Calculated properties

crystal; system; method; remark; 0 K thermochemical threshold energy [eV]
gas-phase ion-pair formation e⁻ + ZnMe2(NCMe) → ZnMe(NCMe)⁺ + CH3⁻ + e⁻; NCMe: acetonitrile; r2SCAN-D4//ωB97X-D3(BJ); not checked against measurements; 7.89
IrCl2 + O⁻ channel of DEA to gaseous IrOCl2; -; r2SCAN-D4//ωB97X-D3(BJ); not checked against measurements; 3.16
gas-phase electron–Al(SiCl3)Cl2 collision process yielding the Al(SiCl3)Cl⁺ fragment ion, a neutral Cl atom and 2 free electrons; -; ωB97M-V//ωB97X-D3(BJ); not checked against measurements; 12.05
electron-impact fragmentation of AlCl2(OH2) gas into the cation AlCl(OH2)⁺ and the atomic anion Cl⁻; -; B2GP-PLYP-D3(BJ)//ωB97X-D3(BJ); not checked against measurements; 7.47
the gas-phase dissociative ionization e⁻ + 1-C6H12 → CH3CH2CH2CHCHCH2⁺ + H + 2 e⁻; parent molecule: 1-hexene; CCSD(T)//ωB97X-D3(BJ); -; 10.92
gas-phase dissociative electron attachment e⁻ + 4-FC6H4NH2 → C6H6N (SMILES Nc1cc[c]cc1) + F⁻; parent molecule: 4-fluoroaniline; PBE0-D3(BJ)//ωB97X-D3(BJ); not checked against measurements; 2.14
electron-impact fragmentation of CF3CHFCF3 gas into a rearranged CF3CHCF3⁺ cation and the atomic anion F⁻; parent molecule: 1,1,1,2,3,3,3-heptafluoropropane; PBE0-D3(BJ)//ωB97X-D3(BJ); not checked against measurements; 10.62
Hf⁺ + OH + 2e⁻ product channel in the electron ionization of gas-phase Hf(OH); -; PBE0-D3(BJ)//ωB97X-D3(BJ); "not checked against measurements; an atom's spin-orbit lowering may be too small"; 12.13
reaction ReO2(NH2)(g) + e⁻ → ReO2(g) + NH2⁻(g); -; r2SCAN-D4//ωB97X-D3(BJ); not checked against measurements; 4.05
the gas-phase ion-pair formation e⁻ + MoO2FCl → MoO2Cl⁺ + F⁻ + e⁻; -; r2SCAN-D4//ωB97X-D3(BJ); not checked against measurements; 11.67
gas-phase dissociative electron attachment e⁻ + Sn(nBu)Cl2 → SnCl2 + nBu⁻; -; r2SCAN-D4//ωB97X-D3(BJ); not checked against measurements; 1.02
gas-phase dissociative electron attachment e⁻ + MoCpCl(CO) → MoCp(CO)⁻ + Cl; -; ωB97M-V//ωB97X-D3(BJ); "not checked against measurements; a ground state's spin is unsure"; 3.76
electron-impact fragmentation of ZrCl2 gas into the cation ZrCl⁺ and the atomic anion Cl⁻; -; PBE0-D3(BJ)//ωB97X-D3(BJ); not checked against measurements; 8.37
the gas-phase dissociative electron attachment e⁻ + WCl5(PMe3) → WCl4(PMe3) + Cl⁻; -; PBE0-D3(BJ)//ωB97X-D3(BJ); not checked against measurements; -0.82
the gas-phase dissociative ionization e⁻ + GaO(OH) → GaO + OH⁺ + 2 e⁻; -; CCSD(T)//ωB97X-D3(BJ); not checked against measurements; 16.77
the gas-phase dissociative electron attachment e⁻ + CF3OO → CF3 + O2⁻; parent molecule: trifluoromethylperoxyl radical; CCSD(T)//ωB97X-D3(BJ); not checked against measurements; 1.28